Calculations on one impact of a neutral 25 eV O atom on pristine Cu(111) (normal incidence, impact line 0.71 Å from one top Cu atom and 1.90 Å from another top Cu atom, slab at 0 K, at peak force on the projectile) with RPBE on r²SCAN geometries (remark: not checked against measurements; one trajectory, not a mean) yield a potential energy U, with U = 0 for the slab at rest and the projectile infinitely far away of 11.03 eV. Calculations on one impact of a neutral 5 eV O atom on clean TiN(100) (incident along the normal, aimed at a point 0.1 Å from the highest Ti atom, on a line that passes 0.10 Å from Ti 0.2 Å below the top and 0.10 Å from N 2.2 Å below the top, slab at 0 K, at the moment of the greatest force on the projectile) with DFT (r2SCAN) (remark: not checked against measurements; one trajectory, not a mean) yield a potential energy U, with U = 0 for the slab at rest and the projectile infinitely far away of 4.37 eV. Calculations on one impact of a neutral 25 eV H atom on pristine Mo(110) (at normal incidence, lateral offsets 0.87 Å from Mo at the top and 0.84 Å from Mo 2.1 Å down from the top, surface at 0 K, at F_max on the projectile) with RPBE on r²SCAN geometries (remark: not checked against measurements; one trajectory, not a mean; leaves out the loss to the electrons, which may be larger) yield a potential energy U, with U = 0 for the slab at rest and the projectile infinitely far away of 22.35 eV. Calculations on one impact of a neutral 5 eV H atom on Si(100)-(2×1), with one F on each dimer atom (incident along the normal, aimed at a point 0.1 Å from the highest Si atom, on a line that passes 0.59 Å from F 1.5 Å above the top and 0.10 Å from Si at the top, slab at 0 K, at the moment of the greatest force on the projectile) with r²SCAN+rVV10 on r²SCAN geometries (remark: not checked against measurements; one trajectory, not a mean) yield a potential energy U, with U = 0 for the slab at rest and the projectile infinitely far away of 3.24 eV. Calculations on one impact of a neutral 25 eV Br atom on reconstructed β-Si3N4(0001) without any termination (incident along the normal, aimed at a point 0.1 Å from the highest Si atom, on a line that passes 0.10 Å from Si 0.6 Å below the top and 1.66 Å from N at the top, slab at 0 K, at the moment of the greatest force on the projectile) with DFT (r2SCAN) (remark: not checked against measurements; one trajectory, not a mean) yield a potential energy U, with U = 0 for the slab at rest and the projectile infinitely far away of 9.64 eV. With RPBE on r²SCAN geometries, we obtain for one impact of a neutral 15 eV Ar atom on free sheet of graphene (incident along the normal, aimed at a point 0.1 Å from the middle of the widest gap between the top atoms, on a line that passes 1.32 Å from C at the top and 1.36 Å from C at the top, slab at 0 K, at the moment of the greatest force on the projectile) (remark: not checked against measurements; one trajectory, not a mean) a potential energy U, with U = 0 for the slab at rest and the projectile infinitely far away of 10.00 eV. With DFT (r2SCAN), we obtain for one impact of a neutral 25 eV H atom on bare amorphous Al2O3 (incident along the normal, on a line that passes 0.79 Å from O 0.6 Å below the top and 0.88 Å from Al 1.2 Å below the top, slab at 0 K, at the moment of the greatest force on the projectile) (remark: not checked against measurements; one trajectory, not a mean; a learned potential made the glass) a potential energy U, with U = 0 for the slab at rest and the projectile infinitely far away of 11.39 eV. With PBEsol on r²SCAN geometries, we obtain for one impact of a neutral 25 eV Ar atom on fluorinated monoclinic HfO2(-111), with 18.3 F per nm², after 4.6 exchanges per nm² of O for 2 F (incident along the normal, aimed at a point 0.1 Å from the highest Hf atom, on a line that passes 1.35 Å from F 1.2 Å above the top and 1.67 Å from F 1.0 Å above the top, slab at 0 K, at the moment of the greatest force on the projectile) (remark: not checked against measurements; one trajectory, not a mean) a potential energy U, with U = 0 for the slab at rest and the projectile infinitely far away of 14.69 eV. With PBEsol on r²SCAN geometries, we obtain for one impact of a neutral 25 eV F atom on rearranged form of amorphous SiO2 with F (incident along the normal, on a line that passes 0.56 Å from F 1.4 Å below the top and 0.92 Å from Si 2.3 Å below the top, slab at 0 K, at the moment of the greatest force on the projectile) (remark: not checked against measurements; one trajectory, not a mean; a learned potential made the glass) a potential energy U, with U = 0 for the slab at rest and the projectile infinitely far away of 9.43 eV. Calculations on one impact of a neutral 15 eV Ar atom on free monolayer of h-BN (incident along the normal, aimed at a point 0.1 Å from the highest B atom, on a line that passes 0.10 Å from B at the top and 1.38 Å from N at the top, slab at 0 K, at the moment of the greatest force on the projectile) with r²SCAN+rVV10 on r²SCAN geometries (remark: not checked against measurements; one trajectory, not a mean) yield a potential energy U, with U = 0 for the slab at rest and the projectile infinitely far away of 8.57 eV. With RPBE on r²SCAN geometries, we obtain for one impact of a neutral 5 eV O atom on pristine W(110) (at normal incidence, lateral offsets 0.87 Å from W at the top and 0.84 Å from W 2.1 Å down from the top, surface at 0 K, at F_max on the projectile) (remark: not checked against measurements; one trajectory, not a mean) a potential energy U, with U = 0 for the slab at rest and the projectile infinitely far away of 1.83 eV. Calculations on one impact of a neutral 15 eV Ar atom on single layer of WS2 (impinging along the normal 0.1 Å from the top atom (S), path 0.10 Å from S at the top and 1.73 Å from W sunk 1.6 Å below the top, 0 K substrate, snapshot at maximum force on the projectile) with RPBE on r²SCAN geometries (remark: not checked against measurements; one trajectory, not a mean) yield a potential energy U, with U = 0 for the slab at rest and the projectile infinitely far away of 8.08 eV.